DFT results

- RbCa2PuCl8 (P2/m): r2SCAN+rVV10 E_hull 80 meV/atom, energy of cohesion 4.19 eV atom⁻¹, crystallographic density D_x 3.18 g cm⁻³, energy of formation including the spin-orbit interaction -2.556 eV atom⁻¹
- monoclinic RhRuTe4 (No. 14): DFT (r2SCAN) Im ε_inter at ħω = 3 eV 20, Im ε_inter at ħω = 5 eV 8.0